DFT results

CI₄ (space group I-42m), +1.6% axial strain in the [110] direction by B3LYP => calculated smallest direct gap 2.354 eV
CdO₂Sr₂Te₂Zn (space group P3m1) by HSE06 => calculated smallest direct gap 2.181 eV, hole mass (harmonic mean over directions) 0.356 m_e, shear modulus (Hill average) 23.35 GPa, Young's modulus (Hill average) 60.18 GPa, elastic constant C11 87.82 GPa, elastic constant C12 38.61 GPa
CaZnC2O6 (space group R-3) by GW (G0W0@PBEsol) => calculated smallest direct gap 7.913 eV
C8H18N2Te4 (space group C2/m), -0.75% biaxial strain in the (100) plane by r2SCAN+D3(BJ) => calculated smallest direct gap 1.252 eV